{"formula": "tetragonal Mn1 Pb3 Ru4", "sg": "I4/mmm", "case": "+0.8% isotropic strain within the (001) plane", "xc": "GGA-PBEsol", "mean atomic volume [A^3/atom]": 16.7}
{"formula": "CdHg3Mg4S2Se6", "sg": "Cm", "case": "-1% uniaxial strain along [010]", "xc": "PET-MAD-S 1.6 (machine-learned potential)", "mean atomic volume [A^3/atom]": 27.0}
{"formula": "BeCd3TeS3", "sg": "Amm2", "xc": "GGA-PBEsol", "remark": "doubtful: two programs disagree under PBEsol", "mean atomic volume [A^3/atom]": 23.9}
{"formula": "orthorhombic ordered Sn0.5Ge0.5O2", "sg": "Cmmm", "case": "+1.2% isotropic strain within the (100) plane", "xc": "r²SCAN", "mean atomic volume [A^3/atom]": 10.9}